Calculated properties

| Formula | Space group | Method | Result |
|---|---|---|---|
| AsSCl | #156 | HSE06+D3(BJ) | mean electron effective mass 0.46 m_e |
| Ga₄Sb₃P | #215 | DFT-LDA | volume 26 Å³/atom |